Calculated properties

Crystal & Space group & System & Theory & Remark & Result & measured \\
\hline
(110) Mo3 O12 Rb2 Zr1 surface & C2/c & terminated by O (out of RbMoO) over 2 O, RbMo (out of RbMoO) and RbO, from the bulk band edges & r2SCAN & - & ionization potential 8.01 eV & - \\
(110) tetragonal spinel Cu2GeO4 surface & - & terminated by half a plane of Cu2O4 over Ge, Cu2O4, Ge, Cu2O4, Ge and Cu2O4, from the bulk band edges & HSE06 & - & conduction band minimum below the vacuum level 4.80 eV & - \\
(10-10) AlB2-type TiB2 surface & - & terminated by half a plane of Ti over B & r2SCAN & - & WF 3.48 eV & TiB2 (P6/mmm): work function = 4.1 eV (298 K) \\
Y5Ge0.75Si2.25 & P6_3/mcm & random mixed crystal & r2SCAN & - & formation energy per atom -0.82 eV/atom & - \\
(021) O6 Pd1 Pt2 Zn1 surface & Cmmm & terminated by 2 O over O & r2SCAN & - & displacement of surface oxygen atoms away from the middle of the slab 0.05 Å & - \\
Al2 O3 & - & interstitial Fe (Fe(i)) diffusion, θ-phase, q=+1, unpaired electrons: 3 & CCSD(T) embedded in RPA+ & this method missed its lab check & ΔEm ([0 1 0] direction) 0.26 eV & - \\
double perovskite Ba2YSbO6 & - & K substituting for Ba (K(Ba)) & r2SCAN with HSE06 band edges & further charges may be stable & acceptor level (0/−) above Ev 0.61 eV; acceptor level (0/−) below Ec 5.12 eV & - \\
Ag1 Ba1 La1 S1 Se2 & Cmcm & interstitial H atom (H(i)) & r2SCAN+rVV10 with HSE06 band edges & - & full width at half maximum of the emission band at 300 K for hole capture at charge -1 0.44 eV & - \\
CaZn(CO3)2 & R-3 & La on Ca's site, in the growth that favours it most & r2SCAN with HSE06 band edges & - & formation energy for EF in the middle of the band gap 0.79 eV & - \\
Ga16 Ru7 Sc6 & Fm-3m & neutral Sc vacancy (V(Sc)), Sc-rich & r2SCAN & - & energy of formation 2.34 eV & - \\
Ag6 Mo10 O33 & P-1 & N substituting for O (N(O)), site 2i at 0.19 0.18 0.52 & r2SCAN with HSE06 band edges & - & unpaired-spin count for q = +1 0.00; unpaired-spin count for q = 0 1; unpaired-spin count for q = -1 0.00 & - \\
(110) Ge7 Si25 surface & P1 & terminated by Ge4Si4 over GeSi7, from the bulk band edges & HSE06 & - & ionization potential 5.01 eV & - \\